Simulation summary

With r2SCAN meta-GGA, we obtain for 30° Shockley partials in GaP (gallium monophosphide) (space group F-43m, no. 216) (Burgers vector 1/6⟨112⟩, line along ⟨110⟩, glide plane (111), core structure: glide set, with its core atoms paired along the line, dipole array with cores 19 Å apart) (remark: not checked against measurements) a shortest Ga-P bond (at the P core) of 2.31 Å, a longest Ga-P bond (at the P core) of 2.46 Å and a P-P bond length (at the P core) of 2.26 Å.